Simulation summary

Task: estimate the TASK on r2SCAN geometries result for R3m InGaZnO<sub>4</sub> with 11.1% of the Zn atoms replaced by Ta (1.4×10²¹ cm⁻³) (crystalline, Ga and Zn in distinct layers, ordered neutral dopants, lattice constants fixed at pristine r2SCAN values, dopant site symmetry m, SOC neglected) (remark: not checked against measurements; another form is close in energy, and other methods may prefer it).
Answer: first moment of the lowest majority-spin Ta d conduction-band level above the VBM 3.69 eV, lower band edge of the lowest majority-channel Ta d resonance in the conduction band with respect to the VBM 3.67 eV, top of the lowest majority-spin Ta d level in the conduction band above the valence band edge 3.70 eV, electron occupancy of the lowest spin-up (majority) Ta d level in the conduction band 100 % and Ta contribution to the lowest Ta d level in the conduction band, majority-spin channel 74 %

Q: What does r2SCAN give for α-Ga2O3 (R-3c) with Ta on 3.12% of the Ga sites (1.3×10²¹ cm⁻³) (periodic array of neutral dopants, at the undoped r2SCAN lattice, site symmetry 1, no spin-orbit coupling) (remark: not checked against measurements; another form is close in energy, and other methods may prefer it)?
A: The first moment of the lowest majority-spin Ta d conduction-band level above the VBM is 4.12 eV, the lower band edge of the lowest majority-channel Ta d resonance in the conduction band with respect to the VBM is 4.10 eV, the top of the lowest majority-spin Ta d level in the conduction band above the valence band edge is 4.13 eV, the electron occupancy of the lowest spin-up (majority) Ta d level in the conduction band is 100 % and the Ta contribution to the lowest Ta d level in the conduction band, majority-spin channel is 75 %.